Formula; Space group; System; Method; Result
D03 AlCu₃; -; +2% uniaxial strain along [001]; r2SCAN; lowest optical phonon at the zone centre (negative if imaginary) 161.0 cm⁻¹
monoclinic AlCl₈Cu₂Sc; C2; -; r²SCAN+D3(BJ); calculated band gap 2.67 eV
monoclinic Pb₅S₆Sr; C2/m; -; r2SCAN; volume 26.9 Å³ per atom
trigonal F₆LiRbZn; P312; -; MS2; density of states within about 0.2 eV of the Fermi level 1.121 states/eV per atom